gas-phase reaction Sc(iPr)Cl2 → ScCl2 + iPr by a collision-limit estimate on PBE0-D3(BJ) (remark: not checked against measurements) -> common logarithm of an upper bound on the high-pressure-limit rate constant in s⁻¹ at 200 °C -8.8, common logarithm of an upper bound on the high-pressure-limit rate constant in s⁻¹ at 300 °C -4.0, common logarithm of an upper bound on the high-pressure-limit rate constant in s⁻¹ at 400 °C -0.6
a 4-atom Mo cluster on TiN(111), with a full layer of F in the places of the next N, lowest form found, unreacted with the surface by r²SCAN+rVV10 (remark: this method missed its lab check; a larger cell may hold a lower, longer shape; rests on an intact structure that is metastable against reacting with the surface; an idealized termination) -> energy released per atom when isolated adatoms aggregate into the cluster (positive if exothermic) 2.06 eV, dissociation energy for loss of one atom as an isolated adatom 3.37 eV, E_form per atom (vs. bulk metal) 3.73 eV, per-atom atomization energy of the supported cluster, to free atoms and the bare surface 2.25 eV, fragmentation energy, N → 2 + 2 atoms, both fragments adsorbed 3.05 eV
BN (F-43m), in shear on (111) along [-1-12], other stresses relaxed by r²SCAN (remark: not checked against measurements) -> shear strain (engineering) at peak stress 24.5 %
diamond cubic elemental silicon (Fd-3m, #227), H(i)-C(i) associate, net spin 0 μB at charge +1 and 1 μB at charge 0 by HISS (remark: such values missed their lab check) -> reorganisation energy λ for q = +1, starting at the q = 0 equilibrium geometry 0.21 eV, Huang-Rhys parameter for charge state +1, from the relaxed geometry of charge state 0 8.8, energy of the effective phonon mode at charge +1, 1D configuration coordinate for the +1/0 transition 23 meV, reorganisation energy λ for q = 0, starting at the q = +1 equilibrium geometry 0.09 eV, Huang-Rhys parameter for charge state 0, from the relaxed geometry of charge state +1 4.3, energy of the effective phonon mode at charge 0, 1D configuration coordinate for the +1/0 transition 21 meV
Re_Mo–H_ad complex in free-standing monolayer 2H-MoTe2 by rev-vdW-DF2 (remark: the same atoms are lower as another defect; not checked against measurements) -> formation energy when neutral (from hcp Re, H2 gas and bcc Mo) 2.94 eV
gas-phase dissociative ionization e⁻ + HfCp2(OMe) → HfCp(OMe) + Cp⁺ + 2 e⁻ by PBE0-D3(BJ)//ωB97X-D3(BJ) (remark: not checked against measurements) -> thermochemical reaction threshold ΔE(0 K) 12.61 eV
CO(ads) on N-precovered Ru(0001) with an N areal density of 3.9 × 10^14 cm⁻², 1.02 nm² cell by optB88-vdW//rev-vdW-DF2 (remark: the same calculation in rev-vdW-DF2 missed its lab check on clean surfaces; the search may have missed a lower arrangement of the layer) -> adsorption energy ΔE_ads (exothermic negative) -1.83 eV, adsorption energy relative to that on the clean surface (positive = destabilized) 0.15 eV
pair of neutral Na and Tc atoms in vacuum, lowest electronic state found, relative to the separate atoms by scalar-relativistic r²SCAN (remark: not checked against measurements; r2SCAN's free Tc atom has a configuration that isn't the lowest in CCSD(T)) -> pair interaction energy at an interatomic distance of 2.4 Å -0.459 eV